DFT results

revPBE predicts that the (010) surface of Ta2O5 [Cmmm] (6.6 Å film) has an ionization potential of 5.2 eV. HSE06@PBE predicts that the (110) HInO2 surface [#31] (film thickness 13.6 Å) has an ionization potential of 7.8 eV. PW91 gives the (110) surface of SnSiO4 [C2221] (5.1 Å film) an ionization potential of 8.3 eV. TPSS gives a two-dimensional (2D) nanosheet of ordered HfSe0.5S1.5 an ionization potential of 6.1 eV. GGA-PBE gives the (110) B1 lead sulphide surface (film thickness 12.7 Å) an ionization potential of 4.6 eV. Experiment gives PbS (Fm-3m) an ionisation energy of 5 eV (photoemission threshold). GGA-PBE predicts that the (010) Sc2GaN3 surface [#71] (film thickness 4.5 Å) has an ionization potential of 4.0 eV. HSE06@PBE predicts that the (010) GaAl2P3 surface [#44] (film thickness 17.4 Å) has an ionization potential of 6.0 eV. LDA predicts that the (11-20) ordered ZnS0.5Se0.5 surface [#160] (film thickness 5.8 Å) has an ionization potential of 5.8 eV.